We ran TM on Ba₂SrCu₃As₃ (space group R32) (R32 site ordering, fraction of unlike pairs = 58%) (remark: doubtful: it includes the strain energy of another functional's geometry) and found that its E − E(R32 order, 67% unlike pairs) is -1.429 meV per atom.